## reaction CuI* + Al* → AlI* + Cu* on Cu(111)
rev-vdW-DF2 results
remark: close to its periodic image, so may depend on the cell's size
stretched Cu-I bond length in the TS geometry (bond breaking): 4.58 Å
I···Al distance in the TS geometry (bond making): 3.25 Å
magnitude of the TS imaginary frequency with the slab atoms held fixed: 29 1/cm
net adsorbate charge at the transition state from Bader analysis: 0.39 e